{"formula": "RbHgBiBr6", "sg": "P312", "xc": "DFT (r2SCAN)", "remark": "doubtful", "hole mass (harmonic mean over directions) [m_e]": 7.471}
{"formula": "Sr3La2O6", "sg": "I4/mmm", "xc": "DFT (PBEsol)", "remark": "doubtful", "hole mass (harmonic mean over directions) [m_e]": 1.570}
{"formula": "Cs2ThBr2I4", "sg": "C2/m", "xc": "DFT (PBEsol)", "remark": "doubtful", "hole mass (harmonic mean over directions) [m_e]": 1.397}
{"formula": "NaIn2Cl3", "sg": "Immm", "xc": "DFT (LDA)", "hole mass (harmonic mean over directions) [m_e]": 0.626}
{"formula": "magnesite (magnesium carbonate)", "sg": "R-3c", "case": "+1.5% biaxial strain in the (0001) plane, other dimensions held", "xc": "GLLB-SC", "hole mass (harmonic mean over directions) [m_e]": 3.305}
{"formula": "Mg4ZnO5", "sg": "Immm", "xc": "SCAN", "remark": "doubtful", "hole mass (harmonic mean over directions) [m_e]": 2.094}
{"formula": "YMoN3", "sg": "Cmcm", "xc": "DFT (PBEsol)", "remark": "doubtful", "hole mass (harmonic mean over directions) [m_e]": 0.663}
{"formula": "NaMoIn2F6", "sg": "Fm-3m", "xc": "DFT (r2SCAN)", "remark": "doubtful", "hole mass (harmonic mean over directions) [m_e]": 7.941}
{"formula": "K3RbBeP2", "sg": "R3m", "xc": "DFT (LDA)", "remark": "doubtful", "hole mass (harmonic mean over directions) [m_e]": 2.325}
{"formula": "Tl2ZnSiTe4", "sg": "I-42m", "xc": "DFT (PBEsol)", "remark": "doubtful: the gap is so narrow that the bands may be inverted", "hole mass (harmonic mean over directions) [m_e]": 0.393}
{"formula": "K2GeSeTe", "sg": "P21/m", "xc": "DFT (LDA)", "hole mass (harmonic mean over directions) [m_e]": 0.363}
{"formula": "Ba2HfPtO6", "sg": "Fm-3m", "xc": "DFT (r2SCAN)", "remark": "doubtful", "hole mass (harmonic mean over directions) [m_e]": 1.973}
{"formula": "Cs2PbCl6", "sg": "P-3m1", "xc": "HISS+SOC", "remark": "doubtful", "hole mass (harmonic mean over directions) [m_e]": 1.821}
{"formula": "Li4AgCl5", "sg": "R3m", "xc": "DFT (LDA)", "hole mass (harmonic mean over directions) [m_e]": 2.098}
{"formula": "BeZn3STe3", "sg": "R3m", "xc": "DFT (r2SCAN)", "hole mass (harmonic mean over directions) [m_e]": 0.339}
{"formula": "K2Al2Po3Te", "sg": "Fmm2", "xc": "DFT (PBEsol)", "hole mass (harmonic mean over directions) [m_e]": 0.494, "shear modulus (Hill average) [GPa]": 12.36, "Young's modulus (Hill average) [GPa]": 30.72, "highest zone-centre vibration of the computed cell [cm⁻¹]": 310.6, "Poisson's ratio (Hill average)": 0.243, "longitudinal speed of sound in a polycrystal [km/s]": 2.550}